{"formula": "orthorhombic BaSrMgAs2", "sg": "#36", "case": "P = 1.5 GPa", "xc": "r²SCAN", "longest Sr–X distance (X = first-shell neighbor) [Å]": 3.328, "dilatation ΔV/V [%]": -3.535}
{"formula": "monoclinic Sr2AgAuO4", "sg": "#12", "case": "-0.5% (100) biaxial strain", "xc": "HSE", "longest Sr–X distance (X = first-shell neighbor) [Å]": 2.583, "strain component in the direction normal to (100) [%]": 0.415}
{"formula": "monoclinic BaSr2CaSe4", "sg": "#10", "case": "uniaxially strained by -3% along [100]", "xc": "HSE", "longest Sr–X distance (X = first-shell neighbor) [Å]": 3.194, "mean transverse strain ε_trans [%]": 0.833}
{"formula": "Sr2Au", "sg": "Pnnm", "case": "-1.2% biaxial strain in the (010) plane", "xc": "r²SCAN", "longest Sr–X distance (X = first-shell neighbor) [Å]": 3.139, "strain component in the direction normal to (010) [%]": 1.115}
{"formula": "orthorhombic SrSn4Se5", "sg": "#71", "xc": "r²SCAN", "longest Sr–X distance (X = first-shell neighbor) [Å]": 3.104}
{"formula": "orthorhombic Sr2TaNO3", "sg": "#63", "case": "-3.6% (010) biaxial strain", "xc": "r²SCAN", "longest Sr–X distance (X = first-shell neighbor) [Å]": 2.766, "strain component in the direction normal to (010) [%]": 2.905}
{"formula": "orthorhombic strontium hafnate", "sg": "#63", "case": "-2% (001) biaxial strain", "xc": "r²SCAN", "longest Sr–X distance (X = first-shell neighbor) [Å]": 2.955, "strain component in the direction normal to (001) [%]": 1.614}
{"formula": "SrAl2O4", "sg": "C2", "case": "+1.5% biaxial strain in the (010) plane", "xc": "r²SCAN", "longest Sr–X distance (X = first-shell neighbor) [Å]": 2.726, "strain component in the direction normal to (010) [%]": -1.347}
{"formula": "orthorhombic strontium peroxide", "sg": "#71", "case": "P = 10 GPa", "xc": "HSE", "longest Sr–X distance (X = first-shell neighbor) [Å]": 2.496, "dilatation ΔV/V [%]": -9.511}
{"formula": "Sr2Bi2O7", "sg": "Imma", "case": "+1% biaxial strain in the (010) plane", "xc": "HSE", "longest Sr–X distance (X = first-shell neighbor) [Å]": 2.937, "strain component in the direction normal to (010) [%]": -0.857}
{"formula": "monoclinic SrAsH", "sg": "#11", "case": "-0.8% (010) biaxial strain", "xc": "HSE", "longest Sr–X distance (X = first-shell neighbor) [Å]": 2.753, "strain component in the direction normal to (010) [%]": 0.538}
{"formula": "orthorhombic perovskite strontium zirconate", "sg": "#62", "xc": "r²SCAN", "longest Sr–X distance (X = first-shell neighbor) [Å]": 2.905}